According to PBEsol ΔSCF on r²SCAN+rVV10 geometries, a Ge atom (in GeH; bonded to H, and to 3 Ru of the surface) of reacted GeH4 (split into GeH (on Ru) and 3 × H (on Ru)) on pristine ruthenium (0001) substrate (areal coverage of 0.99 per square nanometer) (remark: its lab check passed, but had no case like this; a 3p hole stands in for the 3d one; other products may be lower) has a core-level Ge 3d5/2 binding energy (from the Fermi level, calibrated to one measured line) of 28.80 eV.
According to optB88-vdW on rev-vdW-DF2 geometries, an ordered monolayer of the carboxylic acid C12H24O3 (R-COOH → RCOO* + H*, R = 11-hydroxyundecyl, H* on a surface anion) on bare (0001) surface of α-Al₂O₃ (packing density 3.41 molecules/nm², 2 per supercell) (remark: this kind of calculation missed its lab check; such changes were mostly too negative) has a change in work function on coating (the step in the vacuum level, with no band bending) of -1.33 eV.
At the transition-state theory on r²SCAN+rVV10 (no better than guessing on published processes) level, the initial uptake of bis(ethylcyclopentadienyl)ruthenium after the inhibitor N,N-dimethylaniline (100 Pa; a full layer wherever it stays) on bare TiN(100) surface relative to an amorphous Si₃N₄ surface with NH₂ and NH densities of 4.3 and 4.3 nm⁻² (precursor pressure of 10 Pa) (remark: this method missed its lab check on sticking probabilities; first steps on ideal surfaces, not a film's selectivity; one patch of a glass that a learned potential made; the limits are for a further step that takes 1 s or no time; the slab has a lower form; this approach missed its lab check on selectivity) shows a lower limit of log10 of the uptake rate on TiN(100) over that on Si3N4 (150 °C) of 16.6, a lower limit of log10 of the uptake rate on TiN(100) over that on Si3N4 (250 °C) of 13.5, a upper limit of log10 of the uptake rate on TiN(100) over that on Si3N4 (150 °C) of 21.8 and a upper limit of log10 of the uptake rate on TiN(100) over that on Si3N4 (250 °C) of 17.7.
At the rev-vdW-DF2 level, MeCp-covered Rh(211) (1.07 nm² surface supercell) (remark: not checked against measurements) shows a mean formation energy per adsorbate (0.9 per nm², against CH4(g) and H2(g)) of 3.87 eV, a mean formation energy per adsorbate (1.9 per nm², against CH4(g) and H2(g)) of 3.94 eV and a mean formation energy per adsorbate (2.8 per nm², against CH4(g) and H2(g)) of 4.21 eV.
According to HISS, V_O with 2 added H near the a-HfO₂/a-InGaZn₄O₇ interface (z = 0.9 Å into amorphous InGaZn₄O₇, with z = 0 at interface 2) (remark: one site in one model; a metastable level in HSE06; the passivant doesn't stay bonded at the defect; the defect moves or rebonds away from this site; a nearby site is lower; a lower state of another sort isn't counted; its depth differs with its charge; the same calculation in HSE06 missed its lab check) has a transition level above valence band of amorphous InGaZn4O7 (+4/+3) of 1.92 eV.
According to r²SCAN+rVV10, an R-type WS₂ homobilayer with AbA AbA stacking (under 2 GPa of vertical compressive stress, atomic planes lettered upward, capitals mark anions) (remark: not checked against measurements) has an energy (enthalpy) relative to AbA BcB stacking of 126.48 meV per unit cell and an interlayer spacing between the facing atomic planes of 3.472 Å.
At the PBE0-D3(BJ)//ωB97X-D3(BJ) level, the gas-phase dissociative electron attachment e⁻ + Mo(CO)4(NMe3) → Mo(CO)3(NMe3)⁻ + CO (remark: not checked against measurements) shows a thermochemical threshold energy at 0 K of 0.93 eV.
According to HSE06 + transition-state theory with a kT/h prefactor, an O vacancy near the interface of amorphous SiO2 on rutile SnO2(101) (0.3 Å into the rutile SnO2 from interface 1, total charge +1, reaction: H in the O vacancy → the vacancy + H on a nearby anion) (remark: one path at one site in one model; not checked against measurements) has a log10 of the zero-point-corrected forward rate per second (at 125 °C) of 2.3 and a log10 of the zero-point-corrected forward rate per second (at 400 °C) of 6.9.
According to DFT-PBEsol, the W adatom on bcc W(111) (in a larger cell of 135 sites, ideal cut) (remark: the same calculation in r2SCAN missed its lab check; this ideal face wouldn't be stable in equilibrium) has a migration barrier of 2.57 eV.
At the DFT-r2SCAN level, interstitial iron (Feᵢ) diffusion in IGZO in P2/m, No. 10 (with its cations ordered, path: the lowest for long-range travel along one line, charge +3) (remark: the supercell may bias an open shell's anisotropy; not checked against measurements) shows a lowest principal value of the saddle's elastic dipole less the ground state's orientation average (positive if it expands the crystal) of -4.3 eV, a middle principal value of the saddle's elastic dipole less the ground state's orientation average (positive if it expands the crystal) of 0.2 eV and a highest principal value of the saddle's elastic dipole less the ground state's orientation average (positive if it expands the crystal) of 5.9 eV.
At the ωB97M-V//ωB97X-D3(BJ) level, the gas-phase electron-impact dissociative ionization CoOBr + e⁻ → Br⁺ + CoO + 2e⁻ (remark: not checked against measurements) shows a thermochemical threshold energy at 0 K of 15.01 eV.
At the scalar-relativistic CCSD(T) level, an isolated pair of neutral Al and Tc atoms (lowest electronic state found, head-on collision, by centre-of-mass energy) (remark: not checked against measurements) shows a distance of closest approach (at 3000 eV) of 0.3421 Å.
At the rev-vdW-DF2 level, the Ga_Ni defect 0.2 Å beneath the Al/Ni-terminated (110) surface of NiAl (gallium relaxes away from the ideal site) shows a height of Ga above the clean surface's top atoms of 0.61 Å, a displacement of Ga from the lattice site of 0.81 Å, a distance from Ga to the nearest Al of 2.65 Å, a distance from Ga to the nearest Ni of 2.90 Å, a Bader charge of Ga of -0.64 e and a largest displacement of a host atom of 0.12 Å.
At the ωB97M-V//ωB97X-D3(BJ) level, loss of F⁺ from gas-phase CH₂FCH₂F⁺ leaving neutral CH₂FCH₂ (parent molecule: 1,2-difluoroethane) (remark: not checked against measurements) shows a dissociation energy at 0 K of 10.97 eV.
At the DFT-HSE06 level, Li2In in Cmcm (r2SCAN structure, axes c < a < b) shows a mean Fermi velocity of 10.2 ×10⁵ m/s.
At the DFT-r2SCAN level, an ordered alloy with B on 1 of 8 Ga sites in GaAs in F-43m (neutral Ga7BAs8 cell of symmetry F-43m, in shear on (111) along [11-2], other stresses relaxed) (remark: not checked against measurements; earlier instabilities weren't tested) shows an ideal shear strength (first peak of the true stress) of 6.52 GPa, an engineering shear strain at the peak stress of 31.5 % and a change in the ideal shear strength from the pure host's of 2.5 %.
According to rev-vdW-DF2, an ordered monolayer of the phosphonic acid C11H25O3P (R-PO(OH)2 → RPO3H* + ½ H2, R = undecyl) on pristine (110) facet of Mo (packing density 3.58 molecules/nm², 1 per supercell) (remark: this kind of calculation missed its lab check) has a monolayer thickness (from the uncoated surface's top atom to the molecules', not counting H) of 11.8 Å.
According to optB88-vdW//rev-vdW-DF2, the reaction Ta(N(CH3)2)4(NH)* → Ta(HN(CH3)2)(N(CH3)2)3N* on N-terminated ε-TaN(10-11) (remark: this method puts whole depositions too far uphill) has a reaction energy (each species adsorbed separately) of -0.33 eV.
At the DFT (LDA) level, anatase TiO2 with 1 Sc for Ti and 1 F for O in 16 formula units (lowest arrangement found, stress-free, space group Pmm2) (remark: not checked against measurements) shows a calculated band gap of 2.1 eV.
According to HISS, a nearest-neighbor V_Ga–B_Ga pair in α-gallium nitride (total magnetization (μB): 1 for q = -2, 0 for q = -3) (remark: this method missed its lab check) has a transition level above valence band (-2/-3) of 2.74 eV and a transition level below conduction band (-2/-3) of 1.32 eV.
According to r²SCAN-D4/SMD//B3LYP-D4, Si–C bond cleavage by aqueous F⁻ in the low-k organosilicate cluster model Si(CH₃)₃-CH₃ (3 additional explicit water molecules, 1 M etchant, direct pathway without adduct formation) (remark: this method missed its lab check; B3LYP-D4 and ωB97M-V disagree, so the saddle may be misplaced) has a Gibbs energy barrier at 25 °C (largest rise from the reactants or any minimum reached first) of 187.3 kJ/mol and a log10 of the Eyring rate per bond in s⁻¹ (25 °C, 1 mol/L of etchant) of -20.0.
At the transition-state theory on optB88-vdW//r²SCAN+rVV10 level, the reaction EtOH → OEt* + H* (by O-H scission, opening one of the surface's Si-N bonds; EtOH = ethanol) on β-Si₃N₄(0001) surface terminated with 6.0 OH nm⁻² and 6.0 NH nm⁻² (surface cell area 1.50 nm², p = 10 Pa) (remark: r2SCAN+rVV10 missed its lab check on sticking probabilities; the slab has a lower form; with estimated vibrations) shows a log10 of the rate constant of the reaction from the adsorbed state in s⁻¹ (250 °C) of -8.6.
At the HSE06-D3(BJ)//r²SCAN+rVV10 level, the reaction In* + 3 H(Me2amd)(g) → In vacancy holding 3 H + In(Me2amd)3(g) (Me2amd = N,N'-dimethylacetamidinate) at a top In atom (originally bonded to 5 O) on bare bixbyite In2O3(111) (1.78 nm² cell) (remark: r2SCAN+rVV10 missed its lab check on which materials etch) shows an overall reaction energy per atom removed of -0.05 eV.
According to optB88-vdW//rev-vdW-DF2, MoOBr₄ adspecies on the Si termination of tetragonal MoSi₂(112) (remark: the same calculation in rev-vdW-DF2 missed its lab check; the surface itself rearranges; some starts fell apart, so it may be short-lived) has an adsorption energy (negative if bound) of -3.56 eV and a formation energy (against Mo(s), HBr(g), H2O(g) and H2(g)) of -4.97 eV.
According to r²SCAN+rVV10 + harmonic transition-state theory on rescaled rev-vdW-DF2 geometries and vibrations, H migration at Cu(100) (toward the bulk) (1.7 H atoms per nm², from the lowest-energy site up to 2.15 Å below the surface to the lowest-energy site 2.15–4.3 Å below it, without tunneling) has a log10 of the rate constant in s⁻¹ (200 °C) of 9.5, a log10 of the rate constant in s⁻¹ (300 °C) of 10.1 and a log10 of the rate constant in s⁻¹ (400 °C) of 10.5.
According to r²SCAN + T-matrix and Boltzmann transport, Er on Si's site in zinc-blende GeSi in F-43m (ordered model, charge -1, Er relaxed off the site, no free-carrier scattering, 1e20 defects/cm³) (remark: this method missed its lab check on dopants that give free carriers; the real, disordered material conducts heat much less well; rough, as an atom is too loosely held to be harmonic) has a mean phonon-defect scattering rate from the force-constant change alone (0.5 THz) of 0.20 ns⁻¹, a mean phonon-defect scattering rate from the force-constant change alone (1 THz) of 6.7 ns⁻¹, a mean phonon-defect scattering rate from the force-constant change alone (1.5 THz) of 400 ns⁻¹, a mean phonon-defect scattering rate from the force-constant change alone (2 THz) of 120 ns⁻¹, a mean phonon-defect scattering rate from the force-constant change alone (3 THz) of 130 ns⁻¹ and a mean phonon-defect scattering rate from the force-constant change alone (4 THz) of 99 ns⁻¹.
According to LAK, Re₂P in Pnma, No. 62 (crystal structure from r2SCAN, cell edges b, a, c in order of increasing length) has a product ρλ of resistivity and mean free path (constant mean free path, along a) of 17.6 ×10⁻¹⁶ Ω m², a product ρλ of resistivity and mean free path (constant mean free path, along b) of 12.5 ×10⁻¹⁶ Ω m², a product ρλ of resistivity and mean free path (constant mean free path, along c) of 11.2 ×10⁻¹⁶ Ω m² and a product ρλ of resistivity and mean free path (constant mean free path, from the conductivity's mean over directions) of 13.3 ×10⁻¹⁶ Ω m².
At the ωB97M-V/C-PCM//B3LYP-D4 level, the aqueous-phase reaction of CH₃COOH with Si(CH₃)₃(OSiH₃) to form Si(CH₃)₃(OC(O)(CH₃)) and SiH₃(OH) (pure water as a continuum only, non-dissociated solutes at 1 mol/L) (remark: checked against only a few measurements) shows a Gibbs energy of reaction at 25 °C of 20.9 kJ/mol.
According to PBE0-D3(BJ) on r²SCAN+rVV10 geometries, the reaction Si-N + NH3 → Si-NH2 + H-N of one molecule with one Si-N bond in a-SiCN:H (39 at.% H, Si₃₆N₂₂C₂₈H₅₄) (at one 1.79 Å bond selected for low product energy, attacked Si coordinated by 4 N, leaving N by 3 Si, Si–N–Si angles of 112° and 127° to the breaking bond) (remark: the same calculation in r2SCAN+rVV10 missed its lab check on reaction energies; the glass is a bond-switching model) has a reaction energy (from the free gas and the empty glass, negative if favourable) of -1.15 eV.
At the r²SCAN-D4//ωB97X-D3(BJ) level, electron-impact ion-pair formation from gas-phase SeH(SH) giving Se(SH)⁺ and H⁻ (remark: not checked against measurements; a ground state's spin is unsure) shows a thermochemical threshold energy at 0 K of 11.10 eV.
At the PBE0-D3(BJ) level, gaseous Mo(NtBu)2(StBu)2 shows a Mo-N distance (centre to ligand) of 1.728 Å, a Mo-S distance (centre to ligand) of 2.333 Å, an intrinsic atomic orbital charge on the central Mo of 1.13 e and a Bader charge on the central Mo of 2.03 e.
At the harmonic transition-state theory on rev-vdW-DF2 level, the reaction CH3NH2* → CH3NH* + H* on Si-terminated Mo3Si(110) (remark: this method missed its lab check on barriers) shows a log10 of the forward rate constant in s⁻¹ (200 °C) of 1.3, a log10 of the forward rate constant in s⁻¹ (300 °C) of 3.4, a log10 of the forward rate constant in s⁻¹ (400 °C) of 4.9, a log10 of the backward rate constant in s⁻¹ (300 °C, per site at unit coverages) of 3.8 and a log10 of the reaction probability per collision from the gas (300 °C) of -3.1.